Calculated properties

[GGA-PBEsol] KCu₃O₂ (R3̄m): V/N = 16.3 Å3/atom
[PET-OMAD-S (machine-learned potential)] Hf₂WMo₃N₆ (P3m1), -0.8% uniaxial strain along [0001]: V/N = 10.4 Å3/atom